According to GGA-PBEsol, tetragonal HfNbIr4Zn2 (P4/mmm, No. 123) (remark: without LO-TO splitting) has an ω_max(Γ) of 240 cm⁻¹.
At the HSE03+SOC level, ZrRu3B (Pm-3m) (on the lattice of TaRu3B) shows a calculated bandgap of 0.00 eV.
At the PET-OMAD-S (machine-learned potential) level, tetragonal CaScSb (P4/nmm, No. 129) shows a frequency of the lowest Γ-point optical mode (negative values denote imaginary frequencies) of 83.62 cm⁻¹.
At the HSE level, stannite-type CuMn2InSe4 (ε_biax = -2.25% in the (001) plane, all other strains zero) shows a mean nearest-neighbour (NN) spacing of 2.463 Å, a d_min(Mn–first shell) of 2.518 Å and a maximum first-shell bond length around manganese of 2.518 Å.
According to MACE-MPA-0 (machine-learned potential), hexagonal RbVCl3 (P6_3/mmc, No. 194) (remark: not the ground state) has a frequency of the lowest Γ-point optical mode (negative values denote imaginary frequencies) of 19.09 cm⁻¹.
According to r²SCAN+D3(BJ), tetragonal MgLa2N2 (I4/mmm, No. 139) has a formation energy from the elements of -1.26 eV per atom.
According to r²SCAN, orthorhombic SrHfO3 (Cmcm, No. 63) ((001) in-plane biaxial strain of +2%) has a maximum first-shell bond length around strontium of 2.805 Å and a strain perpendicular to the (001) plane of -1.415 %.
According to PET-OMat-S (machine-learned potential), wurtzite ZnTe (P63mc) (-1.5% uniaxial strain along [11-20]) has a strain energy of 1.199 meV atom⁻¹ and an axial stress under uniaxial loading (tensile positive) of -0.882 GPa.